Computed values

- 4H-silicon carbide (space group #186), substitutional Be on the Si site next to substitutional Be on the Si site, 4H polytype, charge -1, spin 1/2, on the hexagonal site of Si and the hexagonal site of Si, about C1 symmetry, nucleus: C with 4 Si at 1.88 to 1.93 Å, 2.96 Å from the atom with the most spin: HSE06 principal ¹³C hyperfine value (smallest in size) 5.53 MHz, principal ¹³C hyperfine value (middle in size) 5.85 MHz, principal ¹³C hyperfine value (largest in size) 27.0 MHz, core-polarization part of the isotropic ¹³C hyperfine coupling -7.89 MHz
- reaction Ru(chd)(CO)3* → Ru(chd)(CO)2* + CO* on Ru(10-11), chd: 1,3-cyclohexadiene: rev-vdW-DF2 (remark: this method puts whole depositions too far uphill) reaction energy (each species adsorbed separately) -0.57 eV
- AlP (F-43m) with Sn on 6.25% of the Al sites (1.5×10²¹ cm⁻³), periodic array of neutral dopants, at the undoped r2SCAN lattice, no spin-orbit coupling: r2SCAN (remark: not checked against measurements) Fermi level above the conduction band edge (undoped host with as many electrons in rigid bands) 0.517 eV, density of states at the Fermi level (undoped host with as many electrons in rigid bands) 5.4e+21 per eV per cm³
- substitutional zinc on an ruthenium site in a-Ru70Ta30, averaged over sites: RPBE on r2SCAN geometries (remark: not checked against measurements; a learned potential made the glass) substitution energy (against bulk Zn and bulk Ru) 0.18 eV
- reaction 1/2 [Cu(Me-amd)]2(g) + Al(CH3)3(g) → Cu(s) + Al(Me-amd)(CH3)2(g) + CH3(g), Me-amd: N,N'-dimethylacetamidinate: CCSD(T) with measured sublimation enthalpies reaction enthalpy at 298 K 0.07 eV
- bulk SnO2 (P42/mnm) in which I substitutes for 2.08 mol% of the O (dopant density 1.1×10²¹ cm⁻³), periodic array of neutral dopants, undoped r2SCAN lattice, site symmetry m, no SOC: HSE06 on r2SCAN geometries (remark: not checked against measurements; another form is close in energy, and other methods may prefer it) dopant scattering potential for electrons (rms matrix element times cell volume, between states 0.65 Å⁻¹ apart and 1.50 eV from the band edge) 120 eV Å³
- the second transition state in the aqueous cleavage of the Ti-O bond of Ti(OH)3-OTi(OH)3 (a cluster model of TiO2) by H2O2 (keeping its O-O bond), 3 further explicit waters, etchant at 1 mol/L, a path on which the metal first binds the new group; at this point: H transfer: ωB97M-V/SMD//B3LYP-D4 Ti-O Wiberg bond order (bond to the leaving group) 0.98, intrinsic atomic orbital charge on the central Ti 1.50 e, intrinsic atomic orbital charge on the leaving O -0.73 e
- a single Cu adatom on Al(111) with Ti in a quarter of its top layer: transition-state theory on RPBE with r2SCAN+rVV10's prefactor (remark: not checked against measurements; the adatom is metastable, as it's lower once it enters or rearranges the surface; the added element's arrangement is assumed; only a scale, as the barrier is under 3 kT) rate per path of hopping in the easiest direction (400 °C) 9e+10 s⁻¹
- amorphous In-Ga-Zn oxide (In:Ga:Zn = 3:2:1), In atom (bonded to 5 O at 2.07 to 2.23 Å), defect-free, quenched sample 3: r2SCAN (remark: such values missed their lab check, which had only other elements; a learned potential made the glass) quadrupole coupling C_Q of ¹¹⁵In 264 MHz, field-gradient asymmetry η 0.71
- a-In-Ga-O (cation ratio In:Ga = 1:5), Ga atom (bonded to 5 O; 3.66 Å from the defect) at an O vacancy holding one H (charge -1; as H on metal; the missing O was bonded to 1 In and 2 Ga; nearest metals Ga at 1.6 Å, Ga at 2.0 Å, In at 2.2 Å, Ga at 3.3 Å and Ga at 3.3 Å): HSE06 on r2SCAN geometries (remark: such values missed their lab check; a learned potential made the glass; metals trap two of the electrons, and in HSE06 such forms are almost never as stable as charge +1) quadrupole coupling C_Q of ⁷¹Ga -12.8 MHz
- amorphous In-Ga-Zn oxide (In:Ga:Zn = 4:1:1), O atom (bonded to 4 In; 3.41 Å from the defect) at an O vacancy (charge 0; the missing O was bonded to 4 In; nearest metals In at 1.6 Å, In at 1.9 Å, In at 2.0 Å, In at 2.7 Å and In at 3.6 Å): r2SCAN (remark: not checked against measurements; a learned potential made the glass; with the core hole its sign may differ) initial-state O 1s binding-energy shift (relative to its element's mean in the defect-free film) -0.05 eV, initial-state O 1s binding-energy shift (relative to the same atom without the defect) -0.19 eV
- tetragonal rutile tin dioxide, substitutional Ca on the Sn site, charge 0, spin 1, about C2v symmetry, nucleus: Sn with 6 O at 2.06 to 2.07 Å, 3.63 Å from the atom with the most spin, mean of 2 alike: DD-PBE0 on HSE06 geometries (remark: the isotropic part lacks core polarization) isotropic ¹¹⁹Sn hyperfine coupling a 6.06 MHz, axial ¹¹⁹Sn hyperfine coupling b (A∥ = a + 2b) -0.25 MHz
- AlMe2(OiPr) adsorbed on bare Cu2O(111), molecular adsorption, coverage 0.81 nm⁻²: HSE06-D3//r2SCAN+rVV10 (remark: not checked against measurements; counts from the monomer, though the vapour can be largely dimers; at best metastable, as a reacted form is lower in r2SCAN+rVV10) adsorption energy (negative if bound) -3.38 eV
- amorphous In-Ga-Zn oxide (In:Ga:Zn = 3:1:1), O atom (bonded to 2 In and 2 Zn; to 1 In and 2 Zn without the defect; 3.33 Å from the defect) at an O vacancy holding one H (charge -1; as H on metal; the missing O was bonded to 2 In and 2 Zn; nearest metals Zn at 1.7 Å, In at 1.9 Å, Zn at 2.2 Å, In at 2.4 Å and Zn at 3.3 Å): HSE06 on r2SCAN geometries (remark: such values missed their lab check; a learned potential made the glass; it may ionize in a larger cell; metals trap two of the electrons, and in HSE06 such forms are almost never as stable as charge +1) quadrupole coupling C_Q of ¹⁷O 3.94 MHz
- a-In-Ga-O (cation ratio In:Ga = 1:2), O atom (bonded to 3 Ga; 2.74 Å from the defect) at an O vacancy holding one H (charge -1; as H on metal; the missing O was bonded to 1 In and 2 Ga; nearest metals Ga at 1.8 Å, In at 2.1 Å, Ga at 2.4 Å, In at 3.0 Å and Ga at 3.6 Å): HSE06 on r2SCAN geometries (remark: such values missed their lab check; a learned potential made the glass; it may ionize in a larger cell; metals trap two of the electrons, and in HSE06 such forms are almost never as stable as charge +1) quadrupole coupling C_Q of ¹⁷O 4.88 MHz
- gaseous SbH2(iPr), name: dihydrido(isopropyl)antimony: binary-encounter-Bethe (BEB) theory on G0W0 levels//ωB97X-D3(BJ) (remark: not checked against measurements) electron energy at the peak of the ionization cross section 64 eV